Computed values

LAK on r2SCAN geometries gives a Ga atom (bonded to 4 O; 2.78 Å from the defect) at an O vacancy with one H 2.5 Å away (charge -1; as H on metal; the missing O was bonded to 2 In and 2 Zn; the metals nearest to the vacant site are In at 1.7 Å, Zn at 1.8 Å, In at 2.1 Å, Zn at 2.3 Å and Ga at 3.4 Å) in amorphous InGaZnO4 of low density (5.24 g/cm³) (remark: such values missed their lab check; a learned potential made the glass; it may ionize in a larger cell; metals trap two of the electrons, and in HSE06 such forms are almost never as stable as charge +1) a ⁷¹Ga C_Q of 25.7 MHz.
LAK on r2SCAN geometries gives a Ga atom (neighbours O at 1.80, 1.83 and 1.85 Å; H at 1.71 Å; nearest metal Ga at 3.04 Å; 1.71 Å from the defect) at an O vacancy holding two H (charge +2; as one H on metal and a hydroxyl; the missing O was bonded to 3 Ga; nearest metals Ga at 1.9 Å, Ga at 1.9 Å, Ga at 3.1 Å, Ga at 3.8 Å and Ga at 3.9 Å) in amorphous indium gallium oxide with an atomic In:Ga ratio of 1:5 (remark: such values missed their lab check; a learned potential made the glass) a ⁷¹Ga C_Q of 20.1 MHz and an EFG asymmetry parameter η of 0.56.
HSE06 on r2SCAN geometries gives a Ga atom (bonded to 5 O; to 4 O without the defect; 2.49 Å from the defect) at interstitial H (charge -1; as a hydroxyl; nearest metals In at 2.3 Å, Ga at 2.5 Å, Ga at 2.6 Å, Ga at 2.7 Å and Zn at 3.0 Å) in amorphous oxide with a metal composition of In:Ga:Zn = 2:3:1 (remark: such values missed their lab check; a learned potential made the glass; metals trap two of the electrons, and in HSE06 such forms are almost never as stable as charge +1; includes a lasting rearrangement of the glass) a ⁷¹Ga C_Q of -8.5 MHz.
LAK on r2SCAN geometries predicts that a Ga atom (bonded to 4 O at 1.83 to 1.91 Å) (the higher in coupling of 2 such) in amorphous Ga2O3 (defect-free, quenched sample 5) (remark: such values missed their lab check; a learned potential made the glass) has a ⁷¹Ga C_Q of 15.3 MHz.
DFT (r2SCAN) gives a Ga atom (bonded to 4 O; 3.87 Å from the defect) at an O vacancy with one H 2.1 Å away (charge -1; as H on metal; the missing O was bonded to 3 Ga; the metals nearest to the vacant site are Ga at 1.5 Å, Ga at 1.6 Å, Ga at 2.1 Å, Ga at 3.2 Å and Zn at 3.3 Å) in amorphous gallium zinc oxide with an atomic Ga:Zn ratio of 5:1 (remark: such values missed their lab check; a learned potential made the glass; metals trap two of the electrons) a ⁷¹Ga C_Q of 20.9 MHz and an EFG asymmetry parameter η of 0.10.
DFT (r2SCAN) gives a Ga atom (bonded to 4 O and 1 H; to 4 O without the defect; 1.72 Å from the defect) at an O vacancy holding one H (charge -1; as H on metal; the missing O was bonded to 1 In, 1 Ga and 2 Zn; nearest metals In at 1.7 Å, Zn at 2.1 Å, Zn at 2.2 Å, Ga at 2.6 Å and Ga at 3.5 Å) in amorphous oxide with a metal composition of In:Ga:Zn = 1:1:2 (remark: such values missed their lab check; a learned potential made the glass; metals trap two of the electrons, and in HSE06 such forms are almost never as stable as charge +1) a ⁷¹Ga C_Q of -16.3 MHz and an EFG asymmetry parameter η of 0.88.
HSE06 on r2SCAN geometries gives a Ga atom (bonded to 4 O; 2.92 Å from the defect) at an O vacancy (charge 0; the missing O was bonded to 2 Ga and 1 Zn; nearest metals Zn at 1.3 Å, Ga at 1.5 Å, Ga at 2.9 Å, Ga at 3.2 Å and Ga at 3.3 Å) in amorphous oxide with a metal composition of In:Ga:Zn = 1:4:1 (remark: such values missed their lab check; a learned potential made the glass) a ⁷¹Ga C_Q of -24.0 MHz.
LAK on r2SCAN geometries predicts that a Ga atom (bonded to 4 O at 1.80 to 1.89 Å) (the higher in coupling of 2 such) in amorphous indium gallium oxide with an atomic In:Ga ratio of 2:1 (sample 6, generated by quenching, no defect introduced) (remark: such values missed their lab check; a learned potential made the glass) has a ⁷¹Ga C_Q of 21.4 MHz.
DFT (r2SCAN) predicts that a Ga atom (bonded to 4 O; 3.64 Å from the defect) at interstitial H (charge -1; as a hydroxyl; nearest metals Ga at 2.2 Å, Ga at 2.2 Å, Zn at 2.4 Å, Ga at 2.9 Å and Ga at 3.1 Å) in amorphous Ga-Zn oxide (Ga:Zn = 2:1) (remark: such values missed their lab check; a learned potential made the glass; metals trap two of the electrons) has a ⁷¹Ga C_Q of 19.6 MHz and an EFG asymmetry parameter η of 0.17.
HSE06 on r2SCAN geometries gives a Ga atom (bonded to 5 O; to 4 O without the defect; 2.44 Å from the defect) at interstitial H (charge +1; as a hydroxyl; nearest metals Ga at 2.4 Å, Zn at 2.7 Å, Ga at 2.8 Å, Zn at 2.8 Å and Ga at 3.4 Å) in amorphous gallium zinc oxide with an atomic Ga:Zn ratio of 1:1 (remark: such values missed their lab check; a learned potential made the glass) a ⁷¹Ga C_Q of 20.0 MHz.
HSE06 on r2SCAN geometries predicts that a Ga atom (bonded to 4 O; 3.08 Å from the defect) at an O vacancy holding two H (charge 0; as two H on metals; the missing O was bonded to 2 Ga and 2 Zn; nearest metals Zn at 1.9 Å, Ga at 2.0 Å, Ga at 2.1 Å, Zn at 2.4 Å and Zn at 3.4 Å) in amorphous oxide with a metal composition of In:Ga:Zn = 1:3:2 (remark: such values missed their lab check; a learned potential made the glass) has a ⁷¹Ga C_Q of 14.9 MHz.
LAK on r2SCAN geometries gives a Ga atom (with a share of the trapped electrons; neighbours O at 1.88, 1.92 and 1.98 Å; nearest metal Ga at 2.47 Å; 1.63 Å from the defect) at an O vacancy (charge 0; the missing O was bonded to 1 In and 2 Ga; nearest metals Ga at 1.6 Å, Ga at 1.6 Å, In at 2.9 Å, Ga at 3.1 Å and Zn at 3.1 Å) in amorphous oxide with a metal composition of In:Ga:Zn = 1:2:1 (remark: such values missed their lab check; a learned potential made the glass) a ⁷¹Ga C_Q of -28.6 MHz and an EFG asymmetry parameter η of 0.82.
LAK on r2SCAN geometries gives a Ga atom (bonded to 4 O; 3.04 Å from the defect) at interstitial H (charge -1; as H on metal; nearest metals Zn at 1.6 Å, Zn at 1.7 Å, Ga at 2.5 Å, Zn at 2.5 Å and Ga at 3.0 Å) in amorphous oxide with a metal composition of In:Ga:Zn = 2:1:3 (remark: such values missed their lab check; a learned potential made the glass; usually not the lowest form at this charge) a ⁷¹Ga C_Q of 19.6 MHz.
r2SCAN with semicore states predicts that a Ga atom (bonded to 5 O at 1.89 to 2.12 Å) in amorphous indium gallium oxide with an atomic In:Ga ratio of 1:2 (sample 5, generated by quenching, no defect introduced) (remark: such values missed their lab check; a learned potential made the glass) has a ⁷¹Ga C_Q of -23.7 MHz.
HSE06 on r2SCAN geometries predicts that a Ga atom (bonded to 4 O; 3.26 Å from the defect) at interstitial H (charge -1; as H on metal; nearest metals Zn at 1.6 Å, Zn at 1.7 Å, Zn at 2.9 Å, Zn at 3.1 Å and Ga at 3.2 Å) in amorphous Ga-Zn oxide (Ga:Zn = 1:2) (remark: such values missed their lab check; a learned potential made the glass; usually not the lowest form at this charge) has a ⁷¹Ga C_Q of -18.5 MHz.
LAK on r2SCAN geometries gives a Ga atom (neighbours O at 1.84, 1.85 and 1.93 Å; H at 1.57 Å; nearest metal In at 2.98 Å; 1.57 Å from the defect) at an O vacancy holding one H (charge +1; as H on metal; the missing O was bonded to 1 In and 2 Ga; nearest metals Ga at 1.7 Å, Ga at 2.1 Å, In at 2.5 Å, Ga at 3.0 Å and Zn at 3.6 Å) in amorphous oxide with a metal composition of In:Ga:Zn = 3:2:1 (remark: such values missed their lab check; a learned potential made the glass) a ⁷¹Ga C_Q of 24.4 MHz and an EFG asymmetry parameter η of 0.15.